DFT results

1. Ta4ReWMnCr in Pmm2, 1 + 1 superlattice: r2SCAN+rVV10 electronic density of states near the Fermi level (within about 0.4 eV) 0.563 states/eV per atom
2. ZrNbVMn in P4/mmm, 1 + 1 superlattice: BEEF-vdW electronic density of states near the Fermi level (within about 0.4 eV) 1.054 states/eV per atom